Calculated properties

At the r2SCAN+rVV10 level, CrGeO5 (P4/n, #85) shows a mean atomic volume of 11 Å³ per atom.
At the r2SCAN+rVV10 level, the (001) surface plane of BaMn2As2 (barium manganese arsenide) (I4/mmm, #139) shows an IP of 1.5 eV.